Calculated properties

| Crystal | Space group | System | Method | Result |
|---|---|---|---|---|
| tetragonal YPt₂Cu | #123 | - | r2SCAN+D3(BJ) | density of states within about 0.4 eV of the Fermi level 0.157 states/eV per atom |
| orthorhombic ordered Sn₀.₂₅Si₀.₂₅Ge₀.₅ | #44 | (110) surface plane, 7.8 Å film, hydrogen-capped | HSE06 | calculated band gap 2.2 eV |